Calculated properties

slab model of the orthorhombic Pca21 Hf0.5Zr0.5O2 (100) surface (free-standing, 6 cation layers), polar axis c, Hf and Zr in alternate planes, with 1 × (O replaced by NH) on each face per 26 Å² cell
functional: r2SCAN+rVV10
remark: not checked against measurements; the bare film is only metastable
formation energy per NH replacing one O of the pristine slab, using NH3 and producing H2O (negative if favorable): 1.053 eV

slab model of the orthorhombic Pca21 ZrO2 (100) surface (free-standing, 6 cation layers), polar axis c, with 1 × (O replaced by 2 F) on each face per 26 Å² cell
functional: LDA on r2SCAN+rVV10 geometries
remark: not checked against measurements; the bare film is only metastable
substitution energy per O replaced with 2 F, relative to the clean slab, with HF as reactant and H2O as by-product (negative if exothermic): -2.804 eV

substrate-free HfO2 film 6 cation layers thick, cut parallel to the (100) plane of the antipolar Pbca crystal, indexed on a 10.0 × 5.2 × 5.0 Å cell, with 1 HCl taken up on each face per 26 Å² cell
functional: PBEsol on r2SCAN+rVV10 geometries
remark: not checked against measurements; the bare film is only metastable
integral adsorption energy per HCl, starting from the uncovered film (negative for exothermic uptake): -1.932 eV